- HfSiO₄ (I4₁/amd), +1% uniaxial deformation along [001], cell otherwise fixed: AM05 orientationally averaged effective hole mass (harmonic average) 2.306 m₀, E_strained − E_unstrained 1.426 meV/atom, stress along the uniaxial loading direction (positive for tension) 4.706 GPa
- SnBr2I2 (C2/c), at 0.5 GPa: r2SCAN+D3(BJ) (remark: doubtful) orientationally averaged effective hole mass (harmonic average) 1.836 m₀
- Cs₂HfClBr₅ (I4mm): r2SCAN (remark: doubtful) orientationally averaged effective hole mass (harmonic average) 1.346 m₀
- NaSrHgBi intermetallic (F-43m), -4.5% (001) biaxial strain, out-of-plane dimension fixed: mTASK orientationally averaged effective hole mass (harmonic average) 0.214 m₀
- Sn₃TeSe₅ (R3): LAK orientationally averaged effective hole mass (harmonic average) 0.725 m₀
- PdPbS₂Te (C2/m): OFR2 orientationally averaged effective hole mass (harmonic average) 0.987 m₀
- lithium yttrium scandium telluride (Li₂YScTe₄) (P-1): r2SCAN orientationally averaged effective hole mass (harmonic average) 0.334 m₀, relative energy E_rel (reference: P2/m ordering) 51.07 meV/atom
- scandium gallium aluminum antimonide (ScGa₃Al₃Sb₇) (R3m): PBEsol orientationally averaged effective hole mass (harmonic average) 0.160 m₀